Calculated properties

compound; case; theory; d_min(O–Mo), adsorbate O to surface Mo [Å]; longest O-H bond length in the adsorbate [Å]
H2O adsorbed on Mo(110) precovered with 6.2 I per nm²; 1.12 nm² cell; rev-vdW-DF2; 2.33; 0.99